First-principles data

Crystal  System  Method  Remark  Result
polar orthorhombic HfO2 (space group 29) with a cation-site Ce fraction of 6.25%  (111) film at -2% biaxial strain, one quasi-random Hf30Ce2O64 cell, single domain, axis 1 the long one and 3 along the polarization as counted from fluorite  LDA  not checked against measurements  stiffness tensor element c11 452 GPa; stiffness tensor element c22 425 GPa; stiffness tensor element c33 399 GPa; stiffness tensor element c23 154 GPa; stiffness tensor element c13 158 GPa; stiffness tensor element c12 197 GPa
bare CoSi2(111) slab whose topmost trilayer is Si–Co–Si  surface Co atom (bonded to H and 7 Si, and to Al of the adsorbate; 0.4 Å below the adsorbate-free surface's top heavy atom) beside reacted AlHMe2 (split into CH3Al (on Co and Si), H (on Co and Si) and CH3 (on Si)), coverage 0.91 per nm²  PBEsol ΔSCF on r2SCAN+rVV10 geometries  its lab check passed, but had no case like this; its calibration, in a metal, may not carry over; other products may be lower  Co 2p3/2 core-level binding energy (CLBE, Fermi-level reference, aligned to one measured peak) 778.57 eV
gallium(III) nitride  N vacancy (V(N)), in its lowest form at each charge  DD-r2SCAN  not checked against measurements  Ω_rel at q = 0 -1.7 Å^3; rate of change of formation energy with (001) in-plane biaxial tensile strain at charge 0 56 meV/%; lowest slope of formation energy vs. tensile strain among defect orientations, uniaxial stress along [100], charge 0 -5 meV/%; rate of change of the formation energy with uniaxial-stress tensile strain along [100], q = 0, highest value over orientations 68 meV/%
bare, unpassivated (100) TiN  N atom (bonded to 2 C and Hf, and to Ti of the surface; N-C 1.46 to 1.47 Å, N-Hf 2.29 Å, N-surface Ti 2.28 Å; one of 2 alike) of intact adsorbed HfCp(NMe2)3, coverage 0.86 per nm²  r2SCAN ΔSCF on r2SCAN+rVV10 geometries  its lab check passed, but had no case like this; the hole is probably overscreened in this small cell  N 1s core-level binding energy (CLBE, Fermi-level reference, aligned to one measured peak) 399.17 eV; N 1s relative binding energy (substrate line set to zero) 1.95 eV; screening component of the substrate-referenced nitrogen 1s binding-energy shift 1.15 eV